First-principles data

Formula  Theory  Surface energy [J/m2]
α-molybdenum digermanide (100)  r2SCAN  1.9